DFT results

## monoclinic VBiO5 in C2/c
DD-r2SCANH results
calculated smallest direct gap: 3.042 eV

## rhombohedral NaAlPb2O6 in R3
HSE06 results
calculated smallest direct gap: 1.877 eV
shear modulus (Hill average): 67.69 GPa
Young's modulus (Hill average): 172.7 GPa
elastic constant C11: 238.3 GPa
elastic constant C12: 108.5 GPa
elastic constant C13: 68.68 GPa

## rhombohedral ordered AlP0.5As0.5 in R3m, constrained to the Ga2PAs lattice
HSE06 results
calculated smallest direct gap: 3.005 eV

## tetragonal MgGeP2 in P-4m2, uniaxially strained by -1.5% along [100], zero transverse strain
r²SCAN results
calculated smallest direct gap: 0.555 eV
lab value: unstrained MgGeP2 (sphalerite, F-43m): band gap = 2.0 eV

## monoclinic Al2GaB2P5 in Cm, uniaxially strained by +1.5% along [010]
r²SCAN results
calculated smallest direct gap: 0.993 eV

## Ga2AlP2As in I-4m2
WC results
calculated smallest direct gap: 1.339 eV

## orthorhombic SrCaMgAsP in Cmc2_1
HSE06 results
calculated smallest direct gap: 1.985 eV

## trigonal Rb2PdF6 in P-3m1, at 5 GPa
HSE06 results
calculated smallest direct gap: 4.372 eV

## tetragonal YInGa2N4 in I-4, (001) in-plane biaxial strain of -1.2%
DD-RSH-CAM results
calculated smallest direct gap: 3.014 eV

## BaZrPb2O6 in P4mm
HSE06 results
calculated smallest direct gap: 2.654 eV

## InAlPSb in Pmc21
B3PW91 results
calculated smallest direct gap: 1.450 eV

## Be6S5O in P31m
PBEsol+D3(BJ) results
calculated smallest direct gap: 3.417 eV

## tetragonal AgCuAl2Te4 in I-4, (100) in-plane biaxial strain of +3%
CAM-B3LYP results
calculated smallest direct gap: 4.287 eV

## monoclinic InAlSTe in Pm, (001) in-plane biaxial strain of -1%
r2SCAN0 results
calculated smallest direct gap: 2.803 eV

## orthorhombic MgCdZn4O6 in Pmm2
PBEsol results
calculated smallest direct gap: 0.571 eV

## CsInRuH6 in P312
PBEsol results
calculated smallest direct gap: 2.227 eV

## alpha-Ge3N4
PBEsol0 results
calculated smallest direct gap: 4.574 eV

## tetragonal LiBa4CuC2O10 in I-42m
HSE06 results
calculated smallest direct gap: 3.459 eV

## cubic perovskite SrSiO3, uniaxially strained by +1.5% along [110]
TM results
calculated smallest direct gap: 3.520 eV

## In2BP3 in I-4m2, -1% biaxial strain in the (001) plane
HSE06 results
calculated smallest direct gap: 1.124 eV

## InGa4P5 in R3m
HSE06 results
calculated smallest direct gap: 2.022 eV

## monoclinic Cd2Hg3STe4 in Cm, uniaxially strained by -1.6% along [010]
HSE06 results
calculated smallest direct gap: 0.317 eV

## K2Li4LaAcAs4 in C2/m, +1% biaxial strain in the (001) plane, other dimensions held
HISS+SOC results
calculated smallest direct gap: 1.640 eV

## CaAg2GeS4 in I222
PBEsol+D3(BJ) results
remark: doubtful: the gap is so narrow that the bands may be crossed or inverted
calculated smallest direct gap: 0.531 eV